Computed values

[vdW-DF2] Ba2IrO4 (P4/mmm): net spin moment = 0.00 μB per atom
[TM] Ti3Se4 (No. 12), pressure: 2 GPa (remark: doubtful): net spin moment = 0.05 μB per atom
[rVV10+SOC] CoNbSe2 (No. 115), (001) in-plane biaxial strain of +3.6%, no out-of-plane cell relaxation: average DOS within approximately ±0.2 eV of the Fermi level = 0.841 states/eV per atom, maximum local spin moment = 0.881 μB, max. abs. orbital moment on a single atom = 0.037 μB
[PET-OMat-S (machine-learned potential)] Nb4Mn (I4/m): formation energy per atom = 0.01 eV per atom
[HSE06] ordered Cd0.5Zn0.5Te (No. 115), uniaxial strain ∥ [110]: +3%, transverse dimensions constant: theoretical E_gap = 1.59 eV
[r2SCAN+SOC] PtAlMn2 (No. 123) (remark: not the ground state): average DOS within approximately ±0.2 eV of the Fermi level = 0.344 states/eV per atom, maximum local spin moment = 3.715 μB, max. abs. orbital moment on a single atom = 0.035 μB
[mBEEF] V2MgSe4 (No. 227): net spin moment = 0.57 μB per atom
[vdW-DF2] AlCd4Hf5 (No. 123): average DOS within approximately ±0.2 eV of the Fermi level = 0.904 states/eV per atom